r²SCAN run on a-InGaZnO4 at a low density of 5.53 g/cm³, O atom (bonded to 1 In and 2 Ga; 3.88 Å from the defect) at an O vacancy (charge 0; the missing O was bonded to 3 In and 1 Zn; nearest metals In at 1.7 Å, Zn at 2.0 Å, In at 2.5 Å, In at 2.9 Å and In at 2.9 Å) (remark: not checked against measurements; a learned potential made the glass; with the core hole its sign may differ) finished: O 1s XPS binding energy shift (initial-state approximation) referenced to the mean of all O sites in the defect-free film = 0.66 eV, initial-state ΔBE(O 1s) vs. the same atom without the defect = -0.09 eV